DFT results

Crystal, Symmetry, System, Functional, Remark, Result
"amorphous Si3N4, surface groups: 4.3 NH2/nm² + 4.3 NH/nm²", -, "reaction [C2H3O2]* + HfCp(OMe)3 → OMe* + [C2H3O2]Hf(C5H5)(OMe)2 (HfCp(OMe)3 = (cyclopentadienyl)trimethoxohafnium) at a full inhibitor layer of acetic acid (bound by AcOH + NH2* → C2H3O2* + NH3; 4.3 per nm²), less one molecule per cell,, surface cell area 1.16 nm², p = 10 Pa", transition-state theory on r2SCAN+rVV10, not checked against measurements; its edge-sharing tetrahedra may be unusually reactive; one patch of a glass that a learned potential made; the slab has a lower form; with estimated vibrations, log10 of the prefactor of the reaction from the adsorbed state in s⁻¹ at 250 °C 7.9; log10 of the forward rate constant from the adsorbed state (s⁻¹) at 250 °C -7.1
gas-phase dissociative ionization e⁻ + ZrCl3(Me-amd) → ZrCl2(Me-amd)⁺ + Cl + 2 e⁻, -, "Me-amd: N,N'-dimethylacetamidinato", PBE0-D3(BJ)//ωB97X-D3(BJ), not checked against measurements, thermodynamic threshold (T = 0 K) 10.52 eV
"amorphous mixed oxide of indium, gallium and zinc in the atomic proportions 1:3:2", -, "Ga atom (neighbours O at 1.85, 1.86, 1.87 and 1.91 Å; nearest metal Zn at 2.88 Å; 2.62 Å from the defect) at an O vacancy (charge +2; the missing O was bonded to 3 Ga; nearest metals Ga at 2.3 Å, Ga at 2.6 Å, Ga at 2.8 Å, Ga at 2.8 Å and Zn at 2.9 Å)", HSE06 ΔSCF on r2SCAN geometries, "not checked against measurements; a learned potential made the glass; without the cell's charged background, about 0.2 eV higher per unit of positive charge", Ga 2p core-level binding energy shift relative to the Ga average in the defect-free film 0.46 eV
"freestanding HfO2 membrane with (010) faces and 6 cation layers, derived from the antipolar orthorhombic Pbca polymorph", -, "10.0 × 5.2 × 5.0 Å cell setting, bare surfaces, lateral lattice parameters relaxed, areas from the unrelaxed slab", r2SCAN+rVV10, the same calculation in HSE06 missed its lab check; the k-mesh can miss a band edge, average bulk-referenced IP of the two surfaces 9.31 eV
W(110) (clean surface), -, "reaction C4H12NSi* + H2O → C4H13NSi + OH* at a full inhibitor layer of bis(dimethylamino)dimethylsilane (bound by SiMe2(NMe2)2 → SiC4H12N* + C2H6N*; 1.3 per nm²), 1.48 nm² surface unit cell", rev-vdW-DF2//r2SCAN+rVV10, r2SCAN+rVV10 missed its lab check on layers' densities and losses, "reaction energy from the separated reactants to the separated products 1.13 eV; reaction energy from the separated reactants to the separated products, with the surface annealed 0.99 eV"
gas-phase reaction [ZrF4]2 → 2 ZrF4, -, -, ωB97M(2)//PBE0-D3(BJ), not checked against measurements, ΔH_diss(298 K) 97.4 kJ/mol
unsupported 5-cation-layer slab model of the rutile (P42/mnm) SnO2 (001) surface, -, unpassivated, r2SCAN+rVV10, not checked against measurements; the k-mesh can miss a band edge, "mean ionization potential (IP) of the top and bottom surfaces 6.70 eV; depth of the conduction band minimum below the vacuum level, averaged over both faces 5.58 eV; calculated Eg (counting any surface states) 1.12 eV"
"Ge-terminated Si(001)-(2×1), clean apart from the reaction site, with Ge as the top atomic layer", -, "reaction SiHCl* → SiH* + Cl* (decomposition of an adsorbed fragment; the group's Cl moves to a surface Ge atom that is three or more bonds from its site) bridging neighbouring atoms of two dimers in one row (Ge and Ge), surface cell area 2.36 nm²", RPBE//r2SCAN+rVV10, "not checked against measurements; a state with two lone dangling bonds may have a lower, spin-polarized form; the initial surface has a lower form", "net energy change on reaction, ΔE 0.04 eV"
"yttrium-doped Hf0.5Zr0.5O2 in the polar Pca2_1 phase, Y on 6.25% of cation sites with compensating V_O on 1.56% of O sites", -, "epitaxially strained to the (001) plane of the polar phase at -3% biaxial strain, in its own lowest-energy orientation, single Hf15Zr15Y2O63 SQS", r2SCAN+rVV10, -, "average volume per cation 33.31 Å3; in-plane film stress, averaged over the two in-plane directions (tensile > 0) -5.2 GPa"
single Ru adatom on the Mo(110) surface whose outermost layer is one-quarter Co, -, -, transition-state theory on RPBE with PBEsol's prefactor, "not checked against measurements; the added element's arrangement is assumed; the prefactor is assumed, and may be tenfold off", exchange rate per path with a surface atom at 25 °C 1.8e-06 s⁻¹; exchange rate per path with a surface atom at 100 °C 0.0080 s⁻¹; exchange rate per path with a surface atom at 250 °C 110 s⁻¹; exchange rate per path with a surface atom at 400 °C 22000 s⁻¹
borophosphosilicate glass with a 3:2:14 molar ratio of boron to phosphorus to silicon (model composition Si28B6P4O75), -, "reaction B-O + NH3 → B-NH2 + H-O of one molecule with one B-O bond, one representative bond, r = 1.36 Å, attacked atom B (neighbors O ×3), leaving atom O (neighbors B ×1, Si ×1, bond angle 127°)", transition-state theory on r2SCAN+rVV10, not checked against measurements; the glass is a bond-switching model; may be several orders of magnitude too high; no tunnelling or back reaction, "log10 rate coefficient (s⁻¹, molecule already at the bond, 25 °C) -14.4; lg r at 25 °C (reaction frequency r per bond in s⁻¹, gas uptake equilibrated at 1 bar) -14.4"
t-phase ZrO2 (P42/nmc) with 6.25% Y (cation-site basis) and 1.56% compensating O vacancies (O-site basis), -, "epitaxially strained to the (111) plane of the polar phase at +3% biaxial strain, in its own lowest-energy orientation, single Zr30Y2O63 SQS", LDA, "the same calculation in r2SCAN+rVV10 missed its lab check; the tetragonal cell is distorted, and is tetragonal only on average", "mean static dielectric constant at fixed strain 42.2; out-of-plane static dielectric constant (constant strain, fourfold axis ~55° from the surface normal) 24.9; smallest principal value of εr^S (static) 21.8; middle principal static relative permittivity at fixed strain 36.9; largest eigenvalue of the static dielectric tensor at fixed strain 67.9"
amorphous InGaZnO4 of low density (4.75 g/cm³), -, "Ga atom (with a share of the trapped electrons; neighbours O at 1.82, 1.85 and 1.87 Å; nearest metal In at 2.62 Å; 1.87 Å from the defect) at an O vacancy (charge 0; the missing O was bonded to 2 In and 1 Ga; nearest metals Ga at 1.9 Å, In at 1.9 Å, In at 2.4 Å, Zn at 3.3 Å and Zn at 3.4 Å)", HSE06 ΔSCF on r2SCAN geometries, not checked against measurements; a learned potential made the glass; the structure isn't a minimum in HSE06, Ga 2p core-level binding energy shift relative to the Ga average in the defect-free film -0.64 eV
"amorphous mixed oxide of indium, gallium and zinc in the atomic proportions 1:2:1", -, "O atom (bonded to 1 In, 1 Ga and 2 Zn at 1.98 to 2.42 Å), melt-quench model no. 3, without defects", LAK on r2SCAN geometries, such values missed their lab check; a learned potential made the glass, ¹⁷O C_Q -2.60 MHz
"fcc Rh(221) with a flat, clean surface", -, primitive surface cell, r2SCAN, not checked against measurements, R_inter (fraction of electrons reflected into another band) 0.41
LuCu2, "Imma, orthorhombic", "r2SCAN-relaxed structure, a < b < c", r2SCAN with spin–orbit coupling, -, vF (Fermi-surface average) 5.93 ×10⁵ m/s
the reaction cyclo[CH(SiCl2)CHCHCHCH]* → cyclo[CH(SiCl)CHCHCHCH]* + Cl* on Ni/Si-terminated NiSi(010) (axes b < a < c), -, -, harmonic transition-state theory on RPBE//rev-vdW-DF2, the saddle has no imaginary mode on a rigid slab, "decadic logarithm of the forward rate coefficient in s⁻¹ at 200 °C 7.9; decadic logarithm of the forward rate coefficient in s⁻¹ at 300 °C 8.7; decadic logarithm of the forward rate coefficient in s⁻¹ at 400 °C 9.3; log10 of the reverse rate coefficient in s⁻¹ per surface site at 300 °C, for unit coverages of the reacting species 5.7"
gaseous Cr(CO)3, -, -, PBE0-D3(BJ), a ground state's spin is unsure, shortest Cr–C bond distance between the central atom and a ligand 1.951 angstrom; longest chromium-carbon distance from centre to ligand 1.970 angstrom; intrinsic atomic orbital charge on the central Cr 0.59 e; net Bader charge on the Cr center 0.95 e
"F-covered Al(100) at a coverage of 12.6 F atoms/nm², starting from the clean surface", -, surface unit cell of 1.27 nm², r2SCAN+rVV10, "a rebuilt layer, which a real surface needn't reach", "nbb,broken per simulation cell 32"
wurtzite AlN co-doped with Be (8.33% of cation sites) and Sn (8.33% of cation sites), -, "fully relaxed, single Al40Be4Sn4N48 SQS", PBEsol, the same calculation in r2SCAN+rVV10 missed its lab check, "high-frequency dielectric constant perpendicular to the c axis 4.87; electronic contribution-only relative permittivity ε∞,33, 3 ∥ c 5.19"
bare Co(0001) slab, -, "C atom (bonded to H, C and N, and to Co of the surface; one of 2 alike) of intact adsorbed pyrrole, adsorbed at an areal density of 1.19/nm²", PBEsol ΔSCF on r2SCAN+rVV10 geometries, not checked against measurements, "core-level C 1s binding-energy shift (relative to C bonded to H, N and C in gaseous pyrrole, after adding the adsorbate-free surface's work function) -0.32 eV"
amorphous SiO2 surface with an OH density of 4.1 nm⁻², -, "reaction [C5H13O2Si]* + Ru(chd)(CO)3 → [C5H13O2Si]Ru(chd)(CO)2* + CO (Ru(chd)(CO)3 = tricarbonyl(1,3-cyclohexadiene)ruthenium) at a full inhibitor layer of trimethoxy(propyl)silane (bound by Si(nPr)(OMe)3 + H* → SiC5H13O2* + CH4O; 2.8 per nm²), 1.45 nm² surface unit cell", rev-vdW-DF2//r2SCAN+rVV10, not checked against measurements; an unconfirmed saddle; one patch of a glass that a learned potential made; the slab has a lower form, ΔE‡ relative to the separated reactants 1.51 eV; reaction barrier from the adsorbed state 2.04 eV
MnP-type molybdenum monoarsenide, "Pnma, orthorhombic", "relaxed using the r2SCAN functional, b the shortest axis and c the longest", r2SCAN + Boltzmann transport with a constant mean free path, not checked against measurements, "transverse orbital magnetoresistance Δρ/ρ at Bλ = 100 T nm (averaged over three axes) 1.2 %; transverse orbital magnetoresistance Δρ/ρ at Bλ = 1000 T nm (averaged over three axes) 29 %; longitudinal orbital magnetoresistance Δρ/ρ at Bℓ = 100 T nm, averaged over three axes 0.66 %; longitudinal orbital magnetoresistance Δρ/ρ at Bℓ = 1000 T nm, averaged over three axes 11 %"
aqueous conversion of H3PO4 and Si(OH)(SiH3)3 into H2O and Si(SiH3)3(OP(O)(OH)2), -, "non-ionized species at 1 mol·L⁻¹ in pure water, solvent not modeled explicitly", DLPNO-CCSD(T)/CBS//B3LYP-D4 plus ωB97M-V/SMD solvation, checked against only a few measurements, Gibbs free energy of reaction at 25 °C -1.4 kJ/mol